{"compound": "diamond-cubic Ge", "space_group": "Fd-3m", "system": "Ga on Ge's site next to S on Ge's site, at the measured lattice, charge +1, atom: Ge with 3 Ge at 2.45 to 2.47 Å and 1 S at 2.49 Å, 2.5 Å from the defect", "method": "r2SCAN ΔSCF", "remark": "such values missed their lab check; one k-point can split like atoms by about 0.3 eV; less sure, as charge may have moved towards the hole", "Ge 2p BE shift vs. pristine crystal [eV]": 0.82, "ΔEB(Ge 2p) due to final-state effects (vs. the pristine host) [eV]": -0.02}
{"compound": "Ge(001) with an overlayer of GeO₂", "system": "Ge atom (bonded to 4 Ge at 2.45 to 2.46 Å; 8.4 Å into the Ge from the interface) in a stack", "method": "HSE06 ΔSCF", "remark": "atoms' shifts narrowly missed their lab check; one small model of the interface", "Ge 2p core-electron binding energy shift (ΔCEBE), with the average inside the germanium set to zero [eV]": 0.00}
{"compound": "zinc-blende Si₀.₅Ge₀.₅", "system": "antimony–boron complex (SbSi–BGe), an ordered alloy, charge 0, atom: Ge with 3 Si at 2.39 to 2.40 Å and 1 Sb at 2.64 Å, 2.6 Å from the defect", "method": "HSE06 ΔSCF on r2SCAN geometries", "remark": "such values missed their lab check; one k-point can split like atoms by about 0.3 eV", "Ge 2p BE shift vs. pristine crystal [eV]": 0.23}
{"compound": "coherently strained Si₀.₅Ge₀.₅ on (001) silicon", "system": "Ge atom (bonded to 3 Si at 2.38 to 2.42 Å and 1 Ge at 2.43 Å; 3.8 Å from the defect's centre; 0.7 Å into the Si0.5Ge0.5 from the interface) at a Ge vacancy (charge -1; spin moment 1 μB; 3.5 Å into the Si0.5Ge0.5 from the interface) in a stack", "method": "HSE06 ΔSCF", "remark": "atoms' shifts narrowly missed their lab check; one small model of the interface; the mean of any spin-split line", "Ge 2p BE shift (reference: mean line position inside defect-free Si₀.₅Ge₀.₅) [eV]": -0.34}
{"compound": "cubic yttrium(III) oxide", "system": "vacancy–germanium complex (VO–GeY), charge +3, on the Y site with 6 O at 2.25 to 2.33 Å, atom: Ge with 4 O at 1.79 to 1.84 Å, part of the defect", "method": "PBEsol ΔSCF on r2SCAN geometries", "remark": "such values missed their lab check", "Ge 2p core-level binding energy shift relative to substitutional Ge on the Y site in charge state +1 [eV]": 0.48}
{"compound": "w-aluminium nitride", "system": "germanium–carbon complex (GeAl–CN), charge -2, atom: Ge with 1 C at 1.96 Å and 2 N at 2.06 Å, part of the defect", "method": "PBEsol ΔSCF on r2SCAN geometries", "remark": "such values missed their lab check", "Ge 2p core-level binding energy shift relative to substitutional Ge on the Al site in charge state +1 [eV]": -3.58}
{"compound": "SiO₂/Si₀.₇₅Ge₀.₂₅(001) system with the in-plane lattice parameter fixed to that of Si", "system": "Ge atom (bonded to 4 Si at 2.39 to 2.53 Å; 2.3 Å from the defect's centre; 0.5 Å into the Si0.75Ge0.25 from the interface) at a Ge vacancy (charge 0; 2.1 Å into the Si0.75Ge0.25 from the interface) in a stack", "method": "PBEsol ΔSCF on HSE06 geometries", "remark": "atoms' shifts narrowly missed their lab check; one small model of the interface; the alloy is an ordered stand-in", "Ge 2p BE shift (reference: mean line position inside defect-free Si₀.₇₅Ge₀.₂₅) [eV]": -0.09, "initial-state Ge 2p CLS vs. the mean line of the defect-free Si₀.₇₅Ge₀.₂₅ interior [eV]": -0.20, "core-hole screening term in the germanium 2p photoemission shift from the mean line inside the Si₀.₇₅Ge₀.₂₅ before the defect is introduced [eV]": 0.11}